Computed values

According to r2SCAN+D3(BJ), a Zn_In center (site 2 of 3) in indium gallium selenide (In3GaSe4) in R3m, #160 (1 in 12) has an a of 3.958 Å, a length of lattice vector c of 48.96 Å, a ⟨d⟩ from the doped site to its 4 NNs of 2.498 Å and a ΔV_atom/V_atom of -2.076 %.